First-principles data

RPBE-D3//r²SCAN+rVV10 predicts that HNEtMe adsorbed on α-cristobalite SiO2(101) with 4.9 single silanols per nm² (coverage 0.61 per nm², reacted: C3H10N (with H from the surface, unbound)) (remark: the same calculation in r2SCAN+rVV10 missed its lab check; other products may be lower) has an adsorption energy of the reacted state relative to the gas-phase molecule (negative if exothermic) of -0.99 eV.
ωB97M-V//r²SCAN+rVV10 predicts that AlMe2(OiPr) adsorbed on Si(100)-(2×1), with one Cl on each dimer atom (coverage 0.85 per nm², reacted: split into AlC4H10OCl (with Cl from the surface, unbound) and CH3 (on Si), 1 Al-C bond opened) (remark: not checked against measurements; counts from the monomer, though the vapour can be largely dimers; other products may be lower) has an adsorption energy of the reacted state relative to the gas-phase molecule (negative if exothermic) of -1.53 eV.
HSE06-D3//r²SCAN+rVV10 predicts that Hf(NMe2)4 adsorbed on hydroxylated monoclinic HfO2(001), with 7.6 bridging OH per nm² (coverage 0.95 per nm², reacted: HfC8H25N4 (with H from the surface, on Hf and O)) (remark: not checked against measurements; other products may be lower) has an adsorption energy of the reacted state relative to the gas-phase molecule (negative if exothermic) of -3.01 eV.
HSE06-D3//r²SCAN+rVV10 predicts that MeCHO adsorbed on amorphous Al2O3 with 7.2 OH per nm² (coverage 0.90 per nm², reacted: 1 of its C on 1 O, its O on 2 Al, H2O came loose from the slab, and in the surface 2 Al-O and 1 O-H bonds opened and 1 O-H bond formed) (remark: not checked against measurements; one small patch, and a learned potential made the glass; the surface is metastable, as it has a lower form; other products may be lower) has an adsorption energy of the reacted state relative to the gas-phase molecule (negative if exothermic) of -1.19 eV.
RPBE predicts that H2Se adsorbed on the clean Ru(0001) surface (coverage 0.99 per nm², reacted: split into Se (on Ru) and 2 × H (on Ru), 2 Se-H bonds opened) (remark: the same calculation in r2SCAN+rVV10 missed its lab check; other products may be lower) has an adsorption energy of the reacted state relative to the gas-phase molecule (negative if exothermic) of -3.42 eV.